Calculated properties

Crystal	Symmetry	Functional	Remark	Enthalpy of formation [eV atom⁻¹]	experiment
Al5Co2	P6_3/mmc, No. 194	PBE0	-	-0.3	formation enthalpy = -70 kcal/mol, or -0.434 eV/atom (298 K)
Ir2S3	Pbcn	vdW-DF2	-	-0.4	formation enthalpy = -234 kJ/mol
OTl2	R-3m, No. 166	RPBE	it relaxed far from the starting structure	-0.5	formation enthalpy = -42.8 kcal/mol
CsBi3Se5	Pnma	r2SCAN+D4	-	-0.7	-